First-principles data

PW91 gives a sheet of NbWS2Se2 (Cm) (1 layer) an electronic DOS in a window of about ±0.2 eV centered on the Fermi energy of 0.556 states/eV per atom.
DFT-PBE gives ZrTiN (Pmn2_1) an electronic DOS in a window of about ±0.2 eV centered on the Fermi energy of 0.511 states/eV per atom, a polycrystalline shear modulus in the Voigt-Reuss-Hill approximation of 95.98 GPa and an isotropic Young's modulus in the Voigt–Reuss–Hill (VRH) scheme of 245.1 GPa.
DFT-PBEsol predicts that the tetragonal WSi2 (001) surface (I4/mmm) (d_slab = 3.9 Å) has an electronic DOS in a window of about ±0.2 eV centered on the Fermi energy of 1.097 states/eV per atom.
revPBE gives the MoRu (11-20) surface (P-6m2) (d_slab = 4.1 Å) an electronic DOS in a window of about ±0.2 eV centered on the Fermi energy of 1.305 states/eV per atom.